[r2SCAN] 27R-CSi (R3m), -0.8% biaxial strain parallel to (0001): lowest optical phonon at the zone centre (negative if imaginary) = 103.3 cm⁻¹, mean electronic relative permittivity = 6.585, long-wavelength refractive index (mean over directions) = 2.566, birefringence (extraordinary less ordinary index) = 0.059; vs lab value: unstrained CSi (phase not stated): size of the birefringence = 0.043 (visible); unstrained CSi (wurtzite, P63mc): refractive index = 2.654; unstrained CSi (α): electronic permittivity = 6.7 (from n squared)
[PBEsol] BSi2P (I-42d): shear modulus (Hill average) = 96.22 GPa, Young's modulus (Hill average) = 229.2 GPa, elastic constant C11 = 221.3 GPa, elastic constant C12 = 75.61 GPa, elastic constant C13 = 74.74 GPa
[PBEsol] B3NP2 (Imm2) (remark: doubtful): static dielectric constant = 9.7
[HSE06] Al3As6Ga2In (P3m1), +3% biaxial strain parallel to (0001): volume = 25.0 Å³ per atom
[BEEF-vdW] B3Ta (C2/m): formation energy = -0.43 eV per atom
[mBEEF] Co3Ga2V (Cmmm): magnetic moment = 0.36 μB per atom
[rSCAN] F6KTa (P4_2/mcm) (remark: doubtful: it includes the strain energy of another functional's geometry): formation energy = -3.51 eV per atom
[PBEsol] chalcopyrite BCuS2, +2.25% biaxial strain parallel to (100): volume = 14.1 Å³ per atom
[PET-OMAD-S (machine-learned potential)] Al3AsP2 (Pmn2_1): bulk modulus = 78 GPa
[HSE06] Hg2S5Zn3 (R3m): formation energy = -0.65 eV per atom
[HSE06] Bi4SeTe5 (R-3m), -0.8% axial strain in the [1-100] direction: calculated smallest direct gap = 0.718 eV
[HSE06] Br3Cl3Rb2V2 (Pm) (remark: not the ground state): largest spin moment on one atom = 2.504 μB